Computed values

Au3V (space group I4/mmm) was studied in DFT (PBEsol) (remark: not the ground state), where its lowest optical phonon at the zone centre (negative if imaginary) equals 92.91 cm⁻¹.
HfMoZr2Si4 (space group Pmmm) was studied in DFT (PBEsol), where its lowest optical phonon at the zone centre (negative if imaginary) equals -78.19 cm⁻¹.
Within MACE-MPA-0 (machine-learned potential), MgHgGe2As4 (space group I-4) is found to have a lowest optical phonon at the zone centre (negative if imaginary) of 24.17 cm⁻¹.
BiPd2Te3 (space group P-3m1) was studied in PET-OMat-S (machine-learned potential), where its lowest optical phonon at the zone centre (negative if imaginary) equals 51.68 cm⁻¹.
BiZrLu (space group P4/nmm) was studied in r2SCAN meta-GGA, where its lowest optical phonon at the zone centre (negative if imaginary) equals 55.18 cm⁻¹.
Zn2HgBeS4 (space group R3m) was studied in DFT (PBEsol), where its lowest optical phonon at the zone centre (negative if imaginary) equals 27.64 cm⁻¹.
FeTi2Si2 (space group Immm) was studied in DFT (PBEsol), where its lowest optical phonon at the zone centre (negative if imaginary) equals 168.1 cm⁻¹.
Within rVV10, As2SeSBr2 (space group Pm) is found to have a lowest optical phonon at the zone centre (negative if imaginary) of 16.55 cm⁻¹.
K2GeBr6 (space group I4/m) was studied in DFT (PBEsol), where its lowest optical phonon at the zone centre (negative if imaginary) equals 26.93 cm⁻¹.
Within r2SCAN meta-GGA, MgHg3SeTe3 (space group R3m) is found to have a lowest optical phonon at the zone centre (negative if imaginary) of 18.06 cm⁻¹.
Within HSE06 hybrid DFT, LiCoBa2N (space group P4/mmm) is found to have a lowest optical phonon at the zone centre (negative if imaginary) of 30.33 cm⁻¹.
Within MACE-MPA-0 (machine-learned potential), Rb3OsS4 (space group I4/mmm) (remark: doubtful: it relaxed to a cell whose proportions differ from the given one's by over 8%) is found to have a lowest optical phonon at the zone centre (negative if imaginary) of -65.99 cm⁻¹.
Ni5Fe2Cr (space group I4/mmm) was studied in SevenNet-0 (machine-learned potential), where its lowest optical phonon at the zone centre (negative if imaginary) equals 107.8 cm⁻¹.
Cs2BaZn2Te4 (space group C2/m) was studied in BEEF-vdW, where its lowest optical phonon at the zone centre (negative if imaginary) equals 35.36 cm⁻¹.
Within rVV10, C28H30O2S2 (space group P-1) (2 GPa) (remark: doubtful: the cell isn't fully relaxed) is found to have a lowest optical phonon at the zone centre (negative if imaginary) of 45.49 cm⁻¹.
Within MACE-MPA-0+D3(BJ) (machine-learned potential), AlLaS3 (space group R-3c) is found to have a lowest optical phonon at the zone centre (negative if imaginary) of 32.68 cm⁻¹.